{"compound": "amorphous Ga2O3", "system": "O atom (bonded to 3 Ga; to 4 Ga without the defect; 3.92 Å from the defect) at interstitial H (charge -1; as H on metal; nearest metals Ga at 1.6 Å, Ga at 1.9 Å, Ga at 2.9 Å, Ga at 3.0 Å and Ga at 3.4 Å)", "method": "LAK on r2SCAN geometries", "remark": "such values missed their lab check; a learned potential made the glass; usually not the lowest form at this charge; includes a lasting rearrangement of the glass; the sign means little, as η is near 1", "C_Q(¹⁷O) [MHz]": 3.59}
{"compound": "α-quartz SiO2", "space_group": "P3221", "system": "Hf on Si's site next to N on O's site, charge +2, spin 1/2, about C1 symmetry, nucleus: O with 1 Si at 1.63 Å and 1 Hf at 1.91 Å, 2.74 Å from the atom with the most spin", "method": "DFT-HSE06", "p-projected spin magnetization within the atom's PAW sphere [electrons]": 0.016}